First-principles data

formula	space group	functional	result
rhombohedral Au<sub>3</sub>InCl<sub>6</sub>	R-3	HSEsol	calculated smallest direct gap 2.77 eV; ρ 6.06 g/cm3; formation energy with respect to competing phases 16 meV/atom
perovskite cesium cadmium fluoride	-	HSE06	calculated smallest direct gap 6.71 eV